First-principles data

We ran PET-MAD-S 1.6 (machine-learned potential) on molybdenum niobium tantalum carbide (MoNb₂TaC₄) in #47 and found that its average volume per atom is 11.0 Å^3/atom.